First-principles data

Within PBEsol ΔSCF on r2SCAN+rVV10 geometries, a Cl atom (bonded to 2 Hf of the surface) of the adsorbed product of the step ZrCl4 → ZrCl3* + Cl* on pristine ($\bar{1}$11) facet of m-HfO$_{2}$ (adsorbate coverage of 0.76 per nm²) (remark: its lab check passed, but had no case like this; the product may have lower forms) is found to have a Cl 2p3/2 binding energy (referenced to the vacuum level of the adsorbate-free surface, calibrated to one measured line) of 203.47 eV.
A Cl atom (in ClGa; bonded to Ga; accepting an H bond from O) of the adsorbed product of the step O-GaCl2* + H → O-GaCl* + HCl (earlier: GaCl3 monomer binds at O-H and loses Cl as HCl) on SiO$_{2}$(101) (α-cristobalite, single SiOH: 4.9 nm⁻²) (adsorbate coverage of 0.61 per nm²) was studied in PBEsol ΔSCF on r2SCAN+rVV10 geometries (remark: its lab check passed, but had no case like this; the product may have lower forms), where its Cl 2p3/2 binding energy (referenced to the vacuum level of the adsorbate-free surface, calibrated to one measured line) equals 204.78 eV.
A Cl atom (no bond to the surface; accepting 3 H bonds from O) of reacted SiCl4 (split into Cl3Si (on O) and Cl (with no bond to the surface)) on amorphous Ta2O5 with 4.7 OH per nm² (coverage 0.79 per nm²) was studied in PBEsol ΔSCF on r2SCAN+rVV10 geometries (remark: its lab check passed, but had no case like this; one small patch, and a learned potential made the glass; the surface is metastable, as it has a lower form; other products may be lower), where its Cl 2p3/2 binding energy (referenced to the vacuum level of the adsorbate-free surface, calibrated to one measured line) equals 201.69 eV.
A Cl atom (bonded to In, and to Ir of the surface; one of 2 alike) of intact adsorbed InCl3 on adsorbate-free Ir (111) facet (adsorbate coverage of 0.98 per nm²) was studied in PBEsol ΔSCF on r2SCAN+rVV10 geometries (remark: its lab check passed, but had no case like this; at best metastable, as a reacted form is lower), where its Cl 2p3/2 core-level binding energy relative to E$_{F}$ (calibrated against one experimental peak) equals 197.90 eV.
A Cl atom (bonded to Hf) of intact adsorbed HfCl4 on hydroxylated hexagonal La$_{2}$O$_{3}$(0001) (10.0 OH/nm²) (adsorbate coverage of 0.83 per nm²) was studied in r2SCAN ΔSCF on r2SCAN+rVV10 geometries (remark: its lab check passed, but had no case like this; one of several forms of this termination; the surface is metastable, as it has a lower form; a bond of the surface opens; a little less sure, as it converged slowly), where its Cl 2p3/2 binding energy (referenced to the vacuum level of the adsorbate-free surface, calibrated to one measured line) equals 201.58 eV.
A Cl atom (in Cl3Ti; bonded to Ti; one of 3 alike) of the adsorbed product of the step O-H* + TiCl4 → O-TiCl3* + HCl on hydroxylated wurtzite ZnO(10$\bar{1}$0) with 3.0 terminal OH, 3.0 bridging OH and 3.0 H$_{2}$O per nm² (adsorbate coverage of 0.75 per nm²) was studied in PBEsol ΔSCF on r2SCAN+rVV10 geometries (remark: its lab check passed, but had no case like this; the product may have lower forms), where its Cl 2p3/2 binding energy (referenced to the vacuum level of the adsorbate-free surface, calibrated to one measured line) equals 202.49 eV.
A Cl atom (in Cl4Hf; bonded to Hf; Cl-Hf 2.37 Å) of reacted HfCl4 (turned into Cl4H2HfS (with H2S from the slab, on S and Zn)) on cubic (zinc-blende) ZnS(110) with a 1:1 H$_{2}$S:top-layer Zn ratio, one third of the H$_{2}$S split to SH + H (adsorbate coverage of 0.82 per nm²) was studied in PBEsol ΔSCF on r2SCAN+rVV10 geometries (remark: its lab check passed, but had no case like this; the surface is metastable, as it has a lower form; other products may be lower), where its Cl 2p3/2 binding energy (referenced to the vacuum level of the adsorbate-free surface, calibrated to one measured line) equals 203.86 eV.
Within HSE06 ΔSCF on r2SCAN+rVV10 geometries, a Cl atom (bonded to Hf; Cl-Hf 2.31 Å) of intact adsorbed HfCl4 on clean β-Ga$_{2}$O$_{3}$(010) surface (adsorbate coverage of 0.73 per nm²) (remark: its lab check passed, but had no case like this; the surface is metastable, as it has a lower form; at best metastable, as a reacted form is lower; a bond of the surface opens) is found to have a Cl 2p3/2 binding energy (referenced to the vacuum level of the adsorbate-free surface, calibrated to one measured line) of 204.56 eV.
A Cl atom (bonded to Si of the surface; one of 2 alike) of reacted AlCl3 (split into AlCl (on N) and 2 × Cl (on Si)) on clean β-Si$_{3}$N$_{4}$(10$\bar{1}$0) surface (adsorbate coverage of 0.76 per nm²) was studied in HSE06 ΔSCF on r2SCAN+rVV10 geometries (remark: its lab check passed, but had no case like this; other products may be lower), where its Cl 2p3/2 binding energy (referenced to the vacuum level of the adsorbate-free surface, calibrated to one measured line) equals 205.47 eV.
Within PBEsol ΔSCF on r2SCAN+rVV10 geometries, a Cl atom (in CH3AlCl; bonded to Al) of reacted AlMe2Cl (split into CH3AlCl2 (with Cl from the slab, on Cl) and CH3 (on Si)) on Si0.5Ge0.5(100)-(2×1), with one Cl on each dimer atom (coverage 0.82 per nm²) (remark: its lab check passed, but had no case like this; one random arrangement of the alloy; other products may be lower) is found to have a Cl 2p3/2 binding energy (referenced to the vacuum level of the adsorbate-free surface, calibrated to one measured line) of 204.21 eV.
Within PBEsol ΔSCF on r2SCAN+rVV10 geometries, a Cl atom (bonded to Al of the surface) of reacted SiMe3Cl (split into C3H9Si (on F) and Cl (on Al)) on AlN(0001) with 0.75 F per top-layer Al atom (adsorbate coverage of 1.00 per nm²) (remark: its lab check passed, but had no case like this; the slab has an unscreened polarization field; the slab's own field lowers the top's lines by roughly 0.55 eV against the substrate's; other products may be lower) is found to have a Cl 2p3/2 binding energy (referenced to the vacuum level of the adsorbate-free surface, calibrated to one measured line) of 204.72 eV.
A Cl atom (bonded to Si; one of 2 alike) of intact adsorbed Si2Cl6 on adsorbate-free W (110) facet (adsorbate coverage of 0.88 per nm²) was studied in RPBE ΔSCF on r2SCAN+rVV10 geometries (remark: its lab check passed, but had no case like this; at best metastable, as a reacted form is lower; a charge-transfer final state, so the main line may lie higher), where its Cl 2p3/2 core-level binding energy relative to E$_{F}$ (calibrated against one experimental peak) equals 200.49 eV.
Within PBEsol ΔSCF on r2SCAN+rVV10 geometries, a Cl atom (bonded to Cl, and to O and Zr of the surface) of intact adsorbed Cl2 on hydroxylated m-ZrO$_{2}$($\bar{1}$11) at a bridging OH coverage of 4.5 nm⁻² (adsorbate coverage of 0.75 per nm²) (remark: its lab check passed, but had no case like this; at best metastable, as a reacted form is lower; a bond of the surface opens; less sure, as electrons probably drifted into a level that the hole pulls down) is found to have a Cl 2p3/2 binding energy (referenced to the vacuum level of the adsorbate-free surface, calibrated to one measured line) of 205.08 eV.
A Cl atom (bonded to W, and to Rh of the surface) of intact adsorbed WOCl4 on bare Rh(111) (coverage 1.01 per nm²) was studied in RPBE ΔSCF on r2SCAN+rVV10 geometries (remark: its lab check passed, but had no case like this; partly dissociated, with a bond stretched by over 18%; at best metastable, as a reacted form is lower), where its Cl 2p3/2 core-level binding energy relative to E$_{F}$ (calibrated against one experimental peak) equals 198.95 eV.
A Cl atom (bonded to 3 Ta of the surface; one of 2 alike) of reacted SiHCl3 (split into ClSi (on Ta), H (on Ta) and 2 × Cl (on Ta)) on adsorbate-free Ta (110) facet (adsorbate coverage of 0.81 per nm²) was studied in PBEsol ΔSCF on r2SCAN+rVV10 geometries (remark: its lab check passed, but had no case like this; other products may be lower), where its Cl 2p3/2 core-level binding energy relative to E$_{F}$ (calibrated against one experimental peak) equals 199.68 eV.
A Cl atom (bonded to Mo, and to Ti of the surface; Cl-Mo 2.86 Å, Cl-surface Ti 2.39 Å) of intact adsorbed MoOCl4 on bare anatase-phase TiO$_{2}$ (101) substrate (adsorbate coverage of 0.86 per nm²) was studied in r2SCAN ΔSCF on r2SCAN+rVV10 geometries (remark: its lab check passed, but had no case like this; partly dissociated, with a bond stretched by over 18%; at best metastable, as a reacted form is lower), where its Cl 2p3/2 binding energy (referenced to the vacuum level of the adsorbate-free surface, calibrated to one measured line) equals 203.34 eV.
Within r2SCAN ΔSCF, an added Cl atom (bonded to 2 Zr at 2.53 to 2.61 Å and 1 Ti at 2.54 Å; 2.3 Å into the monoclinic ZrO2(010) from the electrode's outer plane) at Cl on O's site (2.3 Å into the monoclinic ZrO2(010) from the electrode's outer plane) in a stack of monoclinic ZrO$_{2}$(010) slab contacted on both sides by TiN(001) (remark: atoms' shifts narrowly missed their lab check; one small model of the interface; the stack has a lower, rebuilt form; includes a wider rearrangement of the stack; the stack's own moments are left out; the oxide's binding energies are probably too high) is found to have a Fermi-level-referenced Cl 2p3/2 binding energy (calibrated with one measured line) of 199.89 eV.
Within PBEsol ΔSCF on r2SCAN+rVV10 geometries, a Cl atom (bonded to Si and Co of the surface) of reacted PCl3 (split into P (on Co and Si), 2 × Cl (on Si) and Cl (on Co and Si)) on adsorbate-free (111) surface of CoSi$_{2}$ with Si/Co/Si as its top three atomic layers (adsorbate coverage of 0.91 per nm²) (remark: its lab check passed, but had no case like this; other products may be lower) is found to have a Cl 2p3/2 core-level binding energy relative to E$_{F}$ (calibrated against one experimental peak) of 199.20 eV.
A Cl atom (in Cl4Mo; bonded to Mo, and to Ag of the surface; one of 3 alike) of the adsorbed product of the step MoCl5 → MoCl4* + Cl* on adsorbate-free Ag (111) facet (adsorbate coverage of 0.87 per nm²) was studied in RPBE ΔSCF on r2SCAN+rVV10 geometries (remark: its lab check passed, but had no case like this; may be in another magnetic state; the product may have lower forms), where its Cl 2p3/2 core-level binding energy relative to E$_{F}$ (calibrated against one experimental peak) equals 197.07 eV.
A Cl atom (in Cl2HSi; bonded to Si, and to Cu of the surface) of reacted SiHCl3 (split into Cl2HSi (on Cu) and Cl (on Cu)) on bare Cu(100) (coverage 0.99 per nm²) was studied in r2SCAN ΔSCF on r2SCAN+rVV10 geometries (remark: its lab check passed, but had no case like this; other products may be lower), where its Cl 2p3/2 core-level binding energy relative to E$_{F}$ (calibrated against one experimental peak) equals 198.97 eV.
Within HSE06 ΔSCF on r2SCAN+rVV10 geometries, a surface Cl atom (bonded to Si of the adsorbate; 3.0 Å above the adsorbate-free surface's top heavy atom) beside reacted Si2H6 (split into SiH3 (on Si) and ClH3Si (with Cl from the slab, with no bond to the surface)) on chlorine-terminated silicon (111) with one chlorine atom on each outermost silicon atom (adsorbate coverage of 0.87 per nm²) (remark: its lab check passed, but had no case like this; other products may be lower) is found to have a Cl 2p3/2 binding energy (referenced to the vacuum level of the adsorbate-free surface, calibrated to one measured line) of 205.21 eV.
A Cl atom (in ClMoO2; bonded to Mo) of reacted MoO2Cl2 (split into ClMoO2 (on O and Y) and Cl (on Y)) on fluorinated bixbyite Y2O3(111), with 3.1 bridging F per nm² (coverage 0.52 per nm²) was studied in r2SCAN ΔSCF on r2SCAN+rVV10 geometries (remark: its lab check passed, but had no case like this; other products may be lower), where its Cl 2p3/2 binding energy (referenced to the vacuum level of the adsorbate-free surface, calibrated to one measured line) equals 204.84 eV.
A Cl atom (bonded to P, and to Ni of the surface; one of 2 alike) of intact adsorbed PCl3 on clean NiSi(010) (Pnma setting, b the shortest axis) (adsorbate coverage of 0.89 per nm²) was studied in PBEsol ΔSCF on r2SCAN+rVV10 geometries (remark: its lab check passed, but had no case like this; the thin slab distorts; the surface is metastable, as it has a lower form; at best metastable, as a reacted form is lower), where its Cl 2p3/2 core-level binding energy relative to E$_{F}$ (calibrated against one experimental peak) equals 198.44 eV.
Within r2SCAN ΔSCF on r2SCAN+rVV10 geometries, a Cl atom (in Cl3Ti; bonded to Ti, and to In of the surface) of reacted TiCl4 (split into Cl3Ti (on In and O) and Cl (on In)) on clean (111) facet of bixbyite-structured In$_{2}$O$_{3}$ (adsorbate coverage of 0.56 per nm²) (remark: its lab check passed, but had no case like this; other products may be lower) is found to have a Cl 2p3/2 binding energy (referenced to the vacuum level of the adsorbate-free surface, calibrated to one measured line) of 203.84 eV.
Within r2SCAN ΔSCF on r2SCAN+rVV10 geometries, a Cl atom (bonded to Al of the surface) of the adsorbed product of the step BCl3 → BCl2* + Cl* on adsorbate-free Al (111) facet (adsorbate coverage of 0.91 per nm²) (remark: its lab check passed, but had no case like this; the product may have lower forms) is found to have a Cl 2p3/2 core-level binding energy relative to E$_{F}$ (calibrated against one experimental peak) of 198.06 eV.
Within PBEsol ΔSCF on r2SCAN+rVV10 geometries, a Cl atom (bonded to Al of the surface; accepting 2 H bonds from O) of reacted SiCl4 (split into Cl3Si (on O) and Cl (on Al)) on hydroxylated α-Al2O3(1-102), with 4.1 terminal OH and 4.1 bridging OH per nm² (coverage 0.82 per nm²) (remark: its lab check passed, but had no case like this; other products may be lower) is found to have a Cl 2p3/2 binding energy (referenced to the vacuum level of the adsorbate-free surface, calibrated to one measured line) of 203.94 eV.
Within HSE06 ΔSCF, an added Cl atom (bonded to 1 Ga at 2.19 Å and 1 Al at 2.58 Å with an angle of 138°; 0.9 Å into the amorphous Al2SiO5 from the interface at the Ga face (0001) of GaN) at a Ga dangling bond (backed by three N) with added Cl (charge 0; 0.1 Å into the GaN from the interface at the Ga face (0001) of GaN) in a stack of Al$_{2}$SiO$_{5}$/GaN(0001) stack (remark: atoms' shifts narrowly missed their lab check; one small model of the interface; includes a wider rearrangement of the stack) is found to have a Cl 2p3/2 BE referenced to the GaN VBM (calibrated to a single experimental peak) of 196.61 eV.
Within HSE06 ΔSCF on r2SCAN+rVV10 geometries, a Cl atom (bonded to Si, and to Ga of the surface; Cl-Si 2.48 Å, Cl-surface Ga 2.31 Å) of intact adsorbed Si2Cl6 on bare GaN(10$\bar{1}$0) surface (adsorbate coverage of 1.01 per nm²) (remark: its lab check passed, but had no case like this; partly dissociated, with a bond stretched by over 18%; at best metastable, as a reacted form is lower) is found to have a Cl 2p3/2 binding energy (referenced to the vacuum level of the adsorbate-free surface, calibrated to one measured line) of 203.97 eV.
An added Cl atom (bonded to 1 Ta at 2.48 Å and 2 Hf at 2.52 to 2.56 Å; 2.2 Å into the monoclinic HfO2(001) from the electrode's outer plane) at Cl on O's site (2.2 Å into the monoclinic HfO2(001) from the electrode's outer plane) in a stack of monoclinic HfO2(001) between TaN(001) electrodes was studied in PBEsol ΔSCF on r2SCAN geometries (remark: atoms' shifts narrowly missed their lab check; one small model of the interface; the stack has a lower, rebuilt form; the oxide's binding energies are probably too high), where its Fermi-level-referenced Cl 2p3/2 binding energy (calibrated with one measured line) equals 200.81 eV.
Within r2SCAN ΔSCF on r2SCAN+rVV10 geometries, a Cl atom (bonded to Ti of the surface; one of 2 alike) of reacted WCl6 (split into Cl4W (on N and Ti) and 2 × Cl (on Ti)) on bare TiN(100) surface (adsorbate coverage of 0.86 per nm²) (remark: its lab check passed, but had no case like this; other products may be lower) is found to have a Cl 2p3/2 core-level binding energy relative to E$_{F}$ (calibrated against one experimental peak) of 197.81 eV.
Within r2SCAN ΔSCF on r2SCAN+rVV10 geometries, a Cl atom (in Cl4Mo; bonded to Mo, and to 3 Nb of the surface; one of 4 alike) of the adsorbed product of the step MoCl5 → MoCl4* + Cl* on bare Nb(110) (coverage 0.81 per nm²) (remark: its lab check passed, but had no case like this; the product may have lower forms) is found to have a Cl 2p3/2 core-level binding energy relative to E$_{F}$ (calibrated against one experimental peak) of 200.02 eV.
Within PBEsol ΔSCF on r2SCAN+rVV10 geometries, a Cl atom (in Cl3Si; bonded to Si; one of 2 alike) of reacted SiCl4 (split into Cl3Si (on C and Si) and Cl (on Si)) on clean 4H-SiC(11$\bar{2}$0) surface (adsorbate coverage of 0.93 per nm²) (remark: its lab check passed, but had no case like this; other products may be lower) is found to have a Cl 2p3/2 binding energy (referenced to the vacuum level of the adsorbate-free surface, calibrated to one measured line) of 205.60 eV.